Calculated properties

CoPt5 [Cmmm, #65] was studied in r²SCAN, where its N_3d(E_F) of Co in states/(eV·Co atom) equals 0.68 and its N_5d(E_F) of Pt in states/(eV·Pt atom) equals 0.94.